{"formula": "hexagonal H1 La1 Se1", "sg": "P63/mmc, no. 194", "xc": "PBEsol, with HSE06's band energies", "hole momentum relaxation time [fs]": 20, "full-matrix-element hole mobility along the axis where it is largest [cm2/V·s]": 86, "hole DOS effective mass from the HSE06 band structure [m_e]": 1.41, "c-axis hole mobility (tetragonal, trigonal or hexagonal crystal) [cm2/V·s]": 4, "magnitude of the thermoelectric power α for hole doping of 10¹⁸ cm⁻³ within that model [μV K⁻¹]": 480, "hole mobility weighted by the density-of-states effective mass to the power 3/2 [cm2/V·s]": 98}
{"formula": "cubic TlI", "xc": "PBEsol, with HSE06's band energies", "hole momentum relaxation time [fs]": 9, "full-matrix-element hole mobility along the axis where it is largest [cm2/V·s]": 39, "hole DOS effective mass from the HSE06 band structure [m_e]": 0.75, "magnitude of the thermoelectric power α for hole doping of 10¹⁸ cm⁻³ within that model [μV K⁻¹]": 450, "hole mobility weighted by the density-of-states effective mass to the power 3/2 [cm2/V·s]": 25, "acoustic-phonon share of the hole resistivity (ρac/ρ) [%]": 0.0}